Calculations on IrRu3 (space group Imm2) with DFT (LDA) yield an electronic density of states near the Fermi level (within about 0.4 eV) of 0.820 states/eV per atom.

Calculations on an orthorhombic zirconium monogermanide(100) slab (space group Pnma, No. 62) (14.2-Å-thick slab) with AM05 yield an electronic density of states near the Fermi level (within about 0.2 eV) of 0.511 states/eV per atom.